Calculated properties

[r2SCAN+rVV10 on rescaled rev-vdW-DF2 geometries] Ni(111) (FM state) with Ta on one Ni site 4.0 Å deep (remark: the same calculation in rev-vdW-DF2 missed its lab check on pure metals): Ta_Ni defect formation energy (μ_Ta from solid Ta, μ_Ni from ferromagnetic bulk Ni) = -0.51 eV
[GGA-PBEsol] Ru(0001)-(2×2)-O (hcp hollow, 1/4 ML), band of the antisymmetric deformation of CH3 bonded to Ru (2 modes per cell) at the reacting site after the step Pt(MeCp)Me3 → Pt(MeCp)Me2* + Me*, A_cell = 1.0 nm² (remark: such values missed their lab check in r2SCAN+rVV10; the product may have lower forms): harmonic band position averaged over modes with intensities as weights = 1350 1/cm
[rev-vdW-DF2] Ru(PF3)4 adsorbed on Al/Ru-terminated RuAl(110) (remark: this method missed its lab check; some starts fell apart, so it may be short-lived): formation energy relative to Ru(s), HF(g), PH₃(g) and H₂(g) = -10.12 eV
[r2SCAN ΔSCF] amorphous oxide with a metal composition of In:Ga:Zn = 3:1:1, O atom (neighbours Zn at 1.91 Å (which has 4 O), In at 2.08 Å (5 O), In at 2.15 Å (5 O); 2.53 Å from the defect) at interstitial H (charge -1; as H on metal; nearest metals In at 1.9 Å, In at 2.2 Å, Ga at 2.8 Å, Zn at 2.9 Å and In at 2.9 Å) (remark: not checked against measurements; a learned potential made the glass; usually not the lowest form at this charge; without the cell's charged background, about 0.2 eV higher per unit of positive charge): O 1s core-level binding energy shift relative to the O average in the defect-free film = -0.65 eV